First-principles data

* 4H-SiC [P63mc], Mo on C's site, 4H polytype, hexagonal (h) C site, charge +2, Mo relaxed off the site, like an interstitial beside a vacancy: GGA-PBEsol (remark: from a small supercell, whose images affect the defect strongly) distance from Mo to Si (the nearest Si among the neighbors of Mo and of its starting site) 2.20 Å, stretching force constant between Mo and Si (the nearest Si among the neighbors of Mo and of its starting site) 19.2 eV/Å², distance from Mo to C (the 2 nearest C among the neighbors of Mo and of its starting site) 2.22 Å, stretching force constant between Mo and C (the 2 nearest C among the neighbors of Mo and of its starting site) 9.9 eV/Å², distance from Mo to Si (the 2nd to 3rd nearest Si among the neighbors of Mo and of its starting site) 2.33 Å, stretching force constant between Mo and Si (the 2nd to 3rd nearest Si among the neighbors of Mo and of its starting site) 11.4 eV/Å²